First-principles data

crystal & space group & method & formation energy [eV atom⁻¹] \\
\hline
Mo$_{2}$Cu & Fm-3m, #225 & MACE-MPA-0 (machine-learned potential) & 0.93 \\